{"compound": "Pb2InN", "space_group": "Cmcm", "method": "PBE", "theoretical band gap [eV]": 0.0}